DFT results

luzonite Ga3AlAs4 (space group P-43m), Na on Ga's site, an ordered alloy by DFT (r2SCAN) => nearest-neighbour Na–As distance, charge state 0 2.72 Å, displacement of Na from the lattice site in charge state 0 0.41 Å, nearest-neighbour Na–As distance, charge state -1 2.65 Å, displacement of Na from the lattice site in charge state -1 0.39 Å
monoclinic HfO$_2$, interstitial hydrogen atom adjacent to a missing hafnium atom ($\mathrm{H_{i}}$–$\mathrm{v_{Hf}}$), total magnetization (μB): 1 for q = 0, 0 for q = -1 by DFT (r2SCAN) (remark: from an extrapolated curve; such values missed their lab check) => structural relaxation energy of the q = 0 state from the atomic positions of the q = -1 state 1.26 eV, Huang–Rhys factor in charge state 0, starting from the geometry of charge state -1 47
Nb$_2$O$_5$ in non-crystalline form, reaction Nb-O + CH3OH → Nb-OCH3 + H-O of one molecule with one Nb-O bond, one bond selected for low E$_{TS}$, r = 2.05 Å, CN(attacked Nb) = 6 O, CN(leaving O) = 2 Nb, θ(Nb–O–Nb) = 135° by rev-vdW-DF2 on r2SCAN+rVV10 geometries (remark: barely checked against measurements; a learned potential made the glass; probably about 0.2 eV too low, to judge by coupled cluster on molecules; the search is unsure in glasses with a metal; the attacked bond doesn't fully break) => transition-state energy relative to the gas-phase molecule and pristine glass 0.36 eV, activation energy relative to the molecule's lowest-energy state next to the bond 1.04 eV
C (space group Fd$\bar{3}$m), interstitial copper atom ($\mathrm{Cu_{i}}$), q = -2, spin S = 1/2 by PBEsol (partly with r2SCAN force constants) + T-matrix (remark: not checked against measurements; leaves out scattering by the defect's spin or reorientation; from a small supercell, whose images affect the defect strongly) => lowest resonant phonon-scattering frequency, sharp or broad, from the scattering phase shifts 2.9 THz
diamond cubic Si, sulfur substitutional adjacent to an arsenic substitutional (SSi–AsSi), charge 0, spin 1/2, about Cs symmetry, nucleus: Si with 1 S at 2.30 Å and 3 Si at 2.33 to 2.35 Å, with the most spin, mean of 2 alike by DD-PBE0 on HSE06 geometries (remark: the cell is far too small for this state; the isotropic part lacks core polarization) => ²⁹Si isotropic hf coupling (A$_{xx}$ + A$_{yy}$ + A$_{zz}$)/3 -29.2 MHz, ²⁹Si anisotropic HFCC A$_{aniso}$ (A∥ = A$_{iso}$ + 2A_aniso) -9.18 MHz
carbon interstitial at the coincident-site interface joining the tetragonal polymorph of WSi$_2$(110) to the N-terminated TiN(111) face, 0.71 nm² of interface per solute atom, surface cell ratio 4:9, relative rotation 0.2°, residual TiN strain 1.2% / 0.4% by DFT (r2SCAN) (remark: this method missed its lab check; an idealized interface, with no sites tried inside the TiN; the fracture surfaces are metastable) => Rice-Wang strengthening energy per solute atom (positive = strengthening, negative = embrittling), solute remaining on the WSi$_2$ surface -0.66 eV, segregation-induced change in W$_{sep}$ per unit area (solute staying on the WSi$_2$ fracture surface) -0.15 J m-2
NbC (space group Fm-3m), O migration by the interstitial mechanism, at rest O takes a site of C and pushes that atom out, under 1 bar each of H2O and H2, as if the solution stayed dilute and no compound formed by PBEsol + harmonic transition-state theory on rescaled r2SCAN geometries and vibrations (remark: not checked against measurements; the defect's cell may have distorted, which slightly raises its energy; reaching this path from the most stable site may cost more) => log10 P (permeability in atoms/m/s, T = 100 °C) -50.9, log10 P (permeability in atoms/m/s, T = 400 °C) -19.1, log10 P (permeability in atoms/m/s, T = 800 °C) -4.2
Ge–Ge bond scission by NH$_2$O⁻ in water for the germanium model cluster GeH(GeH$_3$)$_2$–GeH$_3$, with 3 extra water molecules treated explicitly, 1 mol L⁻¹ etchant, direct pathway involving no adduct by LC-ωPBE-D3(BJ)/SMD//B3LYP-D4 (remark: this method missed its lab check; no saddle was found, so a constrained structure stands in for it; in ωB97M-V/SMD it lies below a neighboring minimum, so is no barrier from that side) => Gibbs free energy of the first transition state (Ge-O bond formation and Ge-Ge bond cleavage) relative to the separated reactants at 25 °C 95.8 kJ/mol
regular Si–Si linkage near the (001) Si/SiO$_2$ interface (model #2), 1.9 Å into the Si from interface 1, total charge +1, reaction: Si-H-Si → Si-Si + H on a nearby anion by DFT (r2SCAN) (remark: one path at one site in one model; not checked against measurements) => forward activation energy 1.45 eV
elementary step HCl* → Cl* + H* on the Si-terminated PtSi(011) surface in the b < a < c axis setting, bearing 7.6 pre-adsorbed Pt per nm², supercell area of 1.58 nm² by RPBE//rev-vdW-DF2 (remark: the layer has a lower arrangement that the search missed; the saddle has no imaginary mode on a rigid slab) => apparent activation barrier, referenced to the gas-phase reactant 0.19 eV
NaCl-type AlN with 25% Mg and 12.5% V substitution on the cation sublattice, zero external stress, random alloy modelled by one Al$_{30}$Mg$_{12}$V$_6$N$_{48}$ SQS by HSE06 on r2SCAN+rVV10 geometries (remark: this method missed its lab check) => calculated band-gap energy (counting any defect levels) 1.65 eV
H/Ge(111) at a coverage of one H on every top-layer Ge atom, etch step (*Ge)3GeF + HF(g) + NH3(g) → (*Ge)2GeF2 + *GeH + NH3(g) (HF breaking the Ge-Ge back bond, with NH3 as the proton's relay), cell area 1.25 nm² by r2SCAN+rVV10 (remark: its k-points omit Γ, so the gap may be too wide) => position of the slab's highest filled level prior to reaction, with the vacuum level set to zero -4.99 eV, LUMO level of the slab before the etch step (E$_{vac}$ = 0) -3.50 eV, vacuum-referenced energy of the slab's highest occupied state after reaction and desorption of any volatile product -5.20 eV, lowest unoccupied energy level of the slab relative to vacuum after the reaction step and removal of any gaseous product -3.65 eV
CH$_3$CH$_2$OH* → CH$_3$CHOH* + H*, Ru(0001), 1.9 chd nm⁻² precoverage, 1.59 nm² cell, chd: 1,3-cyclohexadiene by optB88-vdW//rev-vdW-DF2 (remark: not checked against measurements) => reaction energy relative to isolated adsorbed species, without coadsorbate interactions -0.07 eV
amorphous In-Ga-Zn oxide (In:Ga:Zn = 1:3:6), O atom (neighbours Ga at 1.83 Å (which has 4 O), Ga at 1.85 Å (4 O), Zn at 2.36 Å (5 O)), defect-free, quenched sample 5, 1 eV broadening, energy scale calibrated to ZnO's measured peak by r2SCAN with half a core hole (remark: not checked against measurements; a learned potential made the glass) => O K-edge XAS peak cross-section (1st of 4 peaks) 1.24 Mb, O K-edge absorption cross section at the 2nd of 4 peaks 1.25 Mb, absolute height of the 3rd of 4 oxygen K-edge absorption peaks 0.66 Mb, O K-edge absorption cross section at the 4th of 4 peaks 0.47 Mb
amorphous In-Ga oxide (In:Ga = 1:1), O atom (bonded to 2 In and 1 Ga; 2.74 Å from the defect) at interstitial H (charge +1; as a hydroxyl; nearest metals Ga at 2.4 Å, Ga at 2.4 Å, In at 2.8 Å, In at 2.9 Å and Ga at 3.0 Å) by HSE06 on r2SCAN geometries (remark: such values missed their lab check; a learned potential made the glass; includes a lasting rearrangement of the glass) => electric quadrupole coupling constant C_Q of the O-17 nucleus 6.61 MHz
Sb substituting for Cu at the Σ9 (221)[1-10] symmetric tilt grain boundary in fcc Cu, one Sb atom per 0.39 nm² of boundary, pulled along its normal at 0 K with the lateral lattice held, 80-site bicrystal 5.1 Å across at its narrowest with boundaries 12 Å apart, strain counted from the clean bicrystal's length, tension positive by RPBE (remark: not fully relaxed) => normal traction at 21% strain 6.8 GPa